the transition state of the gas-phase protolysis Pt(acac)2 + HN(CH3)2 → Pt(N(CH3)2)(acac) + Hacac (singlet path; Hacac: acetylacetone (enol), acac: acetylacetonate) was studied in ωB97X-D3(BJ), where its forming H–O bond length equals 1.03 Å and its Mayer bond order of the forming H-O bond equals 0.77.
the reactant complex of the gas-phase protolysis MoO2(acac)2 + N2H4 → MoO2(NH2NH)(acac) + Hacac (singlet; Hacac: acetylacetone (enol), acac: acetylacetonate) was studied in ωB97X-D3(BJ), where its H-O bond distance (bond that forms during the reaction) equals 2.33 Å and its MBO(H–O) for the bond formed during the reaction equals 0.00.